formula, case, theory, remark, ΔH(298 K) of reaction [eV]
the reaction MoF5(g) + 13/4 SiH2I2(g) → MoSi2(s) + 5/4 SiF4(g) + 13/2 HI(g), -, CCSD(T) with measured sublimation enthalpies and rev-vdW-DF2's formation energy of the solid, -, -5.77
balanced reaction W(CO)6(g) + 12 H2(g) ⟶ W(s) + 6 H2O(g) + 3 C2H4(g), -, CCSD(T) with measured sublimation enthalpies, -, -3.80
reaction Ni(EtCp)2(g) + 2 SiH3N(CH3)2(g) → NiSi2(s) + 2 cyclo[C(CHCH3)CHCHCHCH](g) + 2 HN(CH3)2(g) + 3 H2(g), -, ωB97M-V with measured sublimation enthalpies and rev-vdW-DF2's formation energy of the solid, this method missed its lab check, 0.90
reaction CoCp2(g) + 2/3 Si3H8(g) → CoSi2(s) + 5 C2H2(g) + 8/3 H2(g), -, ωB97M(2) with measured sublimation enthalpies and rev-vdW-DF2's formation energy of the solid, the same calculation in ωB97M-V missed its lab check, 8.29
reaction Ni(dmap)2(g) + CH3CH(CH3)OH(g) → Ni(s) + CH3C(CH3)O(g) + 2 HCN(g) + 2 CO(g) + 6 CH4(g), dmap: 1-dimethylamino-2-propoxide, CCSD(T) with measured sublimation enthalpies, -, 1.48
reaction WOCl4(g) + 4 SiH3CH3(g) → WSi2(s) + 2 SiCl2(g) + CO(g) + 15/2 H2(g) + 3 CH3(g), -, CCSD(T) with measured sublimation enthalpies and rev-vdW-DF2's formation energy of the solid, -, 7.20
the reaction 13 Al(C2H5)3(g) + 5 Ni(CH2CHCH2)2(g) → Ni5Al3(s) + 10 Al(CH2CHCH2)(C2H5)2(g) + 19/2 C2H4(g) + 19/2 C2H6(g), -, CCSD(T) with measured sublimation enthalpies and rev-vdW-DF2's formation energy of the solid, -, -6.36
reaction Ir(CH2CHCH2)(CO)3(g) + 3/4 N2H4(g) → Ir(s) + 3/2 C2H4(g) + 3 CO(g) + H2(g) + 3/4 N2(g), -, ωB97M-V with measured sublimation enthalpies, this method missed its lab check, 0.57
the reaction Ni(Me-amd)2(g) + 2 SiH2I2(g) → NiSi(s) + 2 CH3NC(CH3)NCH2(g) + SiI4(g) + 3 H2(g), "Me-amd: N,N'-dimethylacetamidinate", ωB97M(2) with measured sublimation enthalpies and rev-vdW-DF2's formation energy of the solid, the same calculation in ωB97M-V missed its lab check, 1.11
reaction 3 MoO2Br2(g) + 8 HCOOH(g) → Mo(s) + 2 MoOBr3(g) + 8 CO2(g) + 4 H2(g) + 4 H2O(g), -, ωB97M-V with measured sublimation enthalpies, this method missed its lab check, -2.55
the reaction 5 TiCpCl3(g) + 7 SiH3N(CH3)2(g) → Ti5Si3(s) + 4 cyclo[CH(SiH3)CHCHCHCH](g) + CpH(g) + 7 CH3NCH2(g) + 15 HCl(g), -, ωB97M-V with measured sublimation enthalpies and rev-vdW-DF2's formation energy of the solid, this method missed its lab check, 22.84
reaction Al(CH3CH(CH2)CH3)3(g) + 1/2 [Cu(iPr-amd)]2(g) → CuAl(s) + HiPr-amd(g) + 3 CH3C(CH2)CH3(g) + H2(g), "HiPr-amd: N,N'-diisopropylacetamidine, iPr-amd: N,N'-diisopropylacetamidinate", ωB97M(2) with measured sublimation enthalpies and rev-vdW-DF2's formation energy of the solid, the same calculation in ωB97M-V missed its lab check, 1.40